Crystal, Symmetry, Case, Theory, Remark, Minimum hopping barrier among orientations at ε_biaxial = +2% in the (001) plane [eV], "Activation energy for migration in the most favorable orientation, uniaxially stressed along [110] to +1% strain [eV]"
MgO, Fm-3m, "Fe migration by the interstitial mechanism, path: the lowest for long-range travel, charge 0", DFT-r2SCAN, a rival form or path lies close; the supercell may bias an open shell's anisotropy; a doubtful electronic state; it may have changed its form; not checked against measurements, 0.317, 0.235